DFT results

ThHfN2Te (I-4m2) / r2SCAN / V/N 21 Å³/atom
ScHf2N (C2221) / r2SCAN / theoretical bandgap 0.0 eV
Pt2AlO6 (P42/mnm) / r2SCAN / density ρ 9.32 g/cc / cohesive energy per atom 4.91 eV per atom / density of states at the Fermi level 0.372 per eV per atom
BeSi4O9 (C2) / a search for surface states (r2SCAN) / theoretical combined extension of occupied and unoccupied surface states into the gap 0.93 eV / theoretical intrusion of filled surface bands into the bulk gap 0.45 eV / theoretical extent of unoccupied surface states into the band gap 0.48 eV
Zn2InAl3Se8 (P1) / the study of doping limits (r2SCAN+rVV10, against HSE06's band edges) / n-type Fermi-level pinning position below the conduction band edge 0.82 eV / p-type doping limit relative to the valence band maximum 0.78 eV / lower of the n-type and p-type doping limits 0.78 eV
B5CN4 (Pmma) / PBEsol / V/N 6 Å³/atom
Sr2MgWO6 (I4/m) / r2SCAN+rVV10 / density ρ 6.50 g/cc / signed distance to the hull of all other phases (positive above) -58 meV/atom / cohesive energy per atom 6.20 eV per atom
Ta3Co4Zn (Im-3m) / r2SCAN / net magnetic moment μ 0.6 μ_B/atom
CaCu2O4(101) (I41/a) / r2SCAN (remark: may be polar) / surface energy per unit area 1.6 J/m^2
ordered ZnTe0.75Se0.25(110) (P-43m) / r2SCAN+rVV10 / surface energy per unit area 0.4 J/m^2
KHf12B16Bi7 (P3m1) / r2SCAN+rVV10 / density ρ 10.85 g/cc / signed distance to the hull of all other phases (positive above) 54 meV/atom / cohesive energy per atom 6.32 eV per atom / density of states at the Fermi level 0.18 per eV per atom
Bi2O3 (I-43d) / r2SCAN / net magnetic moment μ 0.0 μ_B/atom
LaNiZn (P-62m) / r2SCAN / G-modulus 23 GPa / elastic modulus 64 GPa
Dy2CuGa2O7 (Pnnm) / r2SCAN / G-modulus 67 GPa / elastic modulus 174 GPa
Pd2Pt5Hg2Bi4Te2 (R-3m) / r2SCAN / formation energy -0.2 eV per atom
SeO2 (P21) / r2SCAN+rVV10 / density ρ 4.02 g/cc / cohesive energy per atom 3.51 eV per atom; vs measured: SeO2 (selenolite, tetragonal, P42/mbc): density = 4.161 g/cm³ (299 K, X-ray diffraction)